Simulation summary

According to DFT-LDA, NiSe2 (Pbca) (remark: doubtful: it includes the strain energy of another functional's geometry) has a ΔE relative to the pyrite structure of 2.4 meV atom⁻¹.